r2SCAN+rVV10 run on amorphous Al2O3 with 7.2 OH/nm², bis(tert-butylimido)bis(dimethylamido)molybdenum adsorbed on a full inhibitor layer of acetylacetone (enol) (bound by Hacac + OH* → C5H7O2* + H2O; 3.6 per nm²), surface cell area 1.11 nm² (remark: not checked against measurements; crowded by its periodic images; one patch of a glass that a learned potential made; the slab has a lower form) finished: energy of molecular adsorption, with negative values meaning bound = -0.79 eV
PBEsol ΔSCF on r2SCAN+rVV10 geometries run on bare Cu(111), surface Cu atom (bonded to 9 Cu, and to Zn of the adsorbate; level with the adsorbate-free surface's top heavy atom; one of 3 alike) beside reacted ZnCl2 (split into ClZn (on Cu) and Cl (on Cu)), coverage 1.14 per nm² (remark: its lab check passed, but had no case like this; other products may be lower) finished: Cu 2p3/2 core-level binding energy (CLBE, Fermi-level reference, aligned to one measured peak) = 932.76 eV, Cu 2p3/2 binding energy shift relative to the substrate peak = -0.05 eV
HSE06 on r2SCAN geometries run on amorphous In-Ga-Zn oxide (In:Ga:Zn = 2:1:2), O atom (bonded to 1 In and 2 Zn; to 2 In and 2 Zn without the defect; 3.64 Å from the defect) at interstitial H (charge +1; as a hydroxyl; nearest metals In at 2.6 Å, In at 2.7 Å, Zn at 2.7 Å, Zn at 2.8 Å and Zn at 3.0 Å) (remark: such values missed their lab check; a learned potential made the glass; the sign means little, as η is near 1) finished: C_Q(¹⁷O) = -4.74 MHz
rev-vdW-DF2 run on adsorbate-free monoclinic HfO2(001) surface, ordered monolayer of the thiol C18H38S (R-SH → RS* + H*, R = octadecyl, H* on a surface anion), areal density 2.53 nm⁻², 2-molecule supercell (remark: this kind of calculation missed its lab check; such tilts were far too large; includes a rearrangement of the surface) finished: mean θ_tilt (tail axis to surface normal) = 64.5 degrees
r2SCAN+rVV10 run on SiMe2(NMe2)2 adsorbed on α-cristobalite SiO2(101) with 4.9 Si-CH3 per nm², molecular adsorbate, areal density 0.61 nm⁻² (remark: not checked against measurements) finished: ΔE_ads (negative means binding) = -0.49 eV
r2SCAN + a Boltzmann size-effect model run on niccolite (nickel arsenide), (10-10) single crystal, in-plane transport perpendicular to [-12-10], fully diffuse surface scattering (p = 0) (remark: not checked against measurements; its bulk resistivity comes from a calculation that missed its lab check; the lattice has imaginary phonons at 295 K in one or more functionals) finished: square-wire resistivity at 295 K and 5 nm linewidth = 31.5 μΩ-cm, square-wire resistivity at 295 K and 10 nm linewidth = 22.6 μΩ-cm, square-wire resistivity at 295 K and 20 nm linewidth = 18.0 μΩ-cm
r2SCAN+rVV10//rev-vdW-DF2 run on reaction Ni(CH2CHCH2)Cp(g) + 2 SiH3N(CH3)2(g) → NiSi2(s) + 2 CH3NCH2(g) + 4 C2H2(g) + 5 H2(g) (remark: this method missed its lab check, putting depositions too far uphill) finished: electronic energy change of the reaction, ΔE = 10.57 eV, reaction free energy at 200 °C with each gas at 1 bar = 4.34 eV, reaction free energy at 300 °C with each gas at 1 bar = 3.24 eV, reaction free energy at 400 °C with each gas at 1 bar = 2.13 eV
ωB97M-V//PBE0-D3(BJ) run on gas-phase reaction TeH(NEt2) → TeH(NHEt) + C2H4 (remark: not checked against measurements) finished: enthalpy change of the reaction at 298 K = 76.5 kJ/mol, reaction Gibbs energy, ΔrG, at T = 298 K and p = 1 bar = 27 kJ/mol, reaction Gibbs energy, ΔrG, at T = 500 K and p = 1 bar = -7 kJ/mol, reaction Gibbs energy, ΔrG, at T = 700 K and p = 1 bar = -40 kJ/mol